| Compound | Symmetry | System | Theory | Remark | Net magnetic moment [μB/atom] | experimental value |
|---|---|---|---|---|---|---|
| CoFe | Cmmm | at 2 GPa | DFT-PBE | - | 2.19 | CoFe (Pm-3m) at ambient pressure: saturation moment per atom = 2.42 μB (ordered alloy) |
| magnesium iron oxide (MgFeO₃) | R3̄ | +3% isotropic strain within the (0001) plane | DFT-PBE | - | 0.40 | - |
| iron aluminum hydride (Fe₃AlH) | Pm3̄m | FM state | DFT-PBEsol | - | 1.22 | - |
| manganese hafnium titanium oxide (Mn₂HfTiO₆) | R3 | - | DFT-r2SCAN | - | 0.00 | - |
| MnFePd₆ intermetallic | P4/mmm | lattice fixed to that of MnFeNi₆ | WC | - | 0.98 | - |
| half-Heusler ErNiSb | F4̄3m | -0.75% isotropic strain within the (001) plane | DFT-r2SCAN | - | 1.00 | - |
| aluminum bismuth iron oxide (AlBiFe₂O₆) | R3 | lattice fixed to that of TiBiFe₂O₆ | PBE+U | - | 0.00 | - |
| MnNiB₂P₂ | Pm | - | DFT-PBE | - | 0.34 | - |
| NbCo2 | P63/mmc | - | DFT-r2SCAN | - | 1.04 | - |
| vanadium selenide (V₃Se₄) | C2/m | FM state | DFT-PBEsol | - | 0.27 | - |
| lithium cobalt fluoride (LiCoF₄) | I4₁/amd | - | DFT-PBE | - | 0.67 | - |
| spinel V₃O₄ | - | -2.4% isotropic strain within the (001) plane | AM05 | - | 0.92 | - |
| PtVSi | P63/mmc | - | DFT-PBEsol | - | 0.13 | - |
| TaNbRu5Co | Pmm2 | - | AM05 | - | 0.00 | - |
| MnFe2CoNi8 | Pmm2 | - | PW91 | - | 1.30 | - |
| FePtNi₆ intermetallic | P4/mmm | strained +2.25% in shear between [100] and [001] | DFT-PBEsol | - | 0.86 | - |
| tin copper oxide (SnCu₃O₄) | P2/m | under 1.5 GPa | DFT-PBEsol | - | 0.12 | - |
| AgCoAl intermetallic | R3m | - | DFT-PBEsol | - | 0.31 | - |
| La2FeAlO6 | P4/mmm | - | LDA+U | doubtful | 0.48 | - |
| MnSeTe | P2₁/c | uniaxially strained by -2.4% along [001] | DFT-PBEsol | - | 0.28 | - |
| RuFeAl₂ intermetallic | P4/mmm | under 6 GPa | DFT-PBEsol | doubtful | 0.20 | - |
| TiCoPtAl intermetallic | Pmmm | (001) plane strained biaxially by -2.4%, remaining dimensions unchanged | DFT-PBE | - | 0.22 | - |
| CdCo3O4 | P-4m2 | - | DFT (LDA) | not the ground state | 1.06 | - |
| manganese tin tantalum oxide (MnSnTa₂O₈) | C2/m | FM state | DFT-PBEsol | - | 0.42 | - |
| VTeF₂ | P4/mmm | lattice fixed to that of TaTeF₂ | r2SCAN+rVV10 | - | 0.28 | - |
| NaFeP2O7 | P21 | - | PBE+U | - | 0.00 | - |
| TiNbCo6 | P-6m2 | +2.25% shear strain between [0001] and [1-100] | DFT-PBEsol | - | 0.00 | - |
| vanadium iron bromide (VFeBr₆) | - | isolated sheet | RPBE | - | 0.38 | - |
| Mn₃Al intermetallic | I4/mmm | +2% isotropic strain within the (001) plane | DFT-PBEsol | - | 0.28 | - |
| TiBrCl | P4/nmm | - | LDA+U | - | 0.67 | - |
| iron nickel boride (Fe₇NiB₄) | Amm2 | under 2.5 GPa | DFT-PBE | - | 1.09 | - |
| PdNi₂ intermetallic | Immm | +2% isotropic strain within the (010) plane | DFT-PBE | - | 0.56 | - |